Simulation summary

| crystal | space group | case | theory | surface energy [J/m²] |
|---|---|---|---|---|
| BaSeO3 | P21/m | (10-1) surface, ending in Se over 2 O | r²SCAN | 0.38 |